crystal & space group & case & theory & remark & defect formation enthalpy ΔH$_{f}$ [eV] & experiment \\
\hline
InGa$_{5}$P$_{5}$As & P3m1, No. 156 & As$_\text{In}^{×}$ center, 48-atom simulation cell, with respect to the elemental phases & DFT (PBE) & - & 1.51 & - \\
GaAl5P6 & Pm & neutral Al interstitial, 24-atom cell, from the pure elements & r2SCAN meta-GGA & doubtful: it includes the strain energy of another functional's geometry & 4.00 & - \\
WMoS$_{3}$Se & Cm, No. 8 & V$_\text{Mo}^{×}$ center, 36-atom simulation cell, with respect to the elemental phases & PBE+D3(BJ) & - & 6.49 & - \\
Si8C5Ge3 & P-4 & neutral C vacancy (site 4 of 4), 32-atom cell, from the pure elements & DFT (PBEsol) & - & 2.27 & - \\
potassium hexafluorogermanate & P-3, No. 147 & V$_\text{K}^{×}$ center, 27-atom simulation cell, with respect to the elemental phases & r2SCAN meta-GGA & - & 7.88 & - \\
CsRbTeSe4 & Cm & neutral Te-on-Se antisite (site 1 of 2), 28-atom cell, from the pure elements & DFT (PBEsol) & - & 0.24 & - \\
CoCrS$_{2}$Br$_{2}$ & - & V$_\text{Co}^{×}$ center in a sheet, 36-atom simulation cell, with respect to the elemental phases & DFT (PBE) & - & 1.78 & - \\
TiSn$_{3}$S$_{7}$Te & R3m, No. 160 & V$_\text{S}^{×}$ center (site 3 of 3), 24-atom simulation cell, with respect to the elemental phases & PET-OMat-S (machine-learned potential) & - & 1.00 & - \\
KAuS & Cmcm, No. 63 & Au$_\text{i}^{×}$ center, 24-atom simulation cell, with respect to the elemental phases & revPBE+D3(BJ) & doubtful: it includes the strain energy of another functional's geometry & 2.68 & - \\
ordered Si$_{0.5}$Ge$_{0.5}$ & Pmma, No. 51 & V$_\text{Si}^{×}$ center, supercell size: 32 atoms, chemical potential limit: Si-rich & DFT (PBEsol) & - & 3.14 & - \\
cubic perovskite strontium titanate & - & V$_\text{Ti}^{×}$ center, 40-atom simulation cell, with respect to the elemental phases & DFT-LDA & - & 15.79 & - \\
cubic perovskite barium zirconate & - & V$_\text{Ba}^{×}$ center, 40-atom simulation cell, with respect to the elemental phases & MACE-MPA-0 (machine-learned potential) & - & 7.26 & - \\
Ba$_{2}$CuScO$_{4}$ & P4/mmm, No. 123 & Sc$_\text{i}^{×}$ center, 32-atom simulation cell, with respect to the elemental phases & DFT (PBE) & doubtful: it includes the strain energy of another functional's geometry & 1.31 & - \\
Sr3Al3Si2TaO14 & P321 & neutral O interstitial, 46-atom cell, from the pure elements & DFT (PBEsol) & - & 1.16 & - \\
In$_{2}$AlP$_{3}$ & P-3m1, No. 164 & V$_\text{P}^{×}$ center (next to 6 In), 24-atom simulation cell, with respect to the elemental phases & PET-OMat-S (machine-learned potential) & - & 0.02 & - \\
Ni4AuCuSn2 & R-3m & neutral Au-on-Ni antisite (next to 1 Au, 3 Cu, 6 Ni and 4 Sn), 32-atom cell, from the pure elements & PET-OMat-S (machine-learned potential) & - & 0.67 & - \\
ZrMoTe4 & P21/m & neutral Zr vacancy, 24-atom cell, from the pure elements & DFT-LDA & doubtful: it includes the strain energy of another functional's geometry & 4.52 & - \\
Si$_{3}$CO$_{8}$ & C2, No. 5 & V$_\text{O}^{×}$ center (site 2 of 4), 24-atom simulation cell, with respect to the elemental phases & DFT (PBEsol) & - & 4.59 & - \\
GeSi$_{2}$O$_{6}$ & C2, No. 5 & Ge$_\text{Si}^{×}$ center, 36-atom simulation cell, with respect to the elemental phases & WC & doubtful: it includes the strain energy of another functional's geometry & 3.69 & - \\
Ge$_{7}$C & P-43m, No. 215 & C$_\text{i}^{×}$ center, supercell size: 32 atoms, chemical potential limit: C-rich & DFT (PBE) & - & 2.21 & - \\
fcc gold & - & V$_\text{Au}^{×}$ center, 27-atom simulation cell, with respect to the elemental phases & EAM (force field) & - & 1.21 & Au (Fm-3m): vacancy formation energy 0.97 eV (mean of at least ten determinations) \\
ordered Ge$_{1.5}$Si$_{1.5}$N$_{4}$ & C2, No. 5 & V$_\text{Ge}^{×}$ center (site 2 of 2), 28-atom simulation cell, with respect to the elemental phases & PBE+D2 & doubtful: it includes the strain energy of another functional's geometry & 8.33 & - \\
Al4TeSeS2 & - & neutral vacancy on the S sublattice (site 2 of 2) in a sheet, 32-atom cell, chemical potentials of the pure elements & MACE-MPA-0 (machine-learned potential) & - & 2.89 & - \\
rock-salt hafnium nitride & - & V$_\text{N}^{×}$ center, supercell size: 32 atoms, chemical potential limit: N-rich & DFT (PBE) & doubtful: it includes the strain energy of another functional's geometry & 3.33 & - \\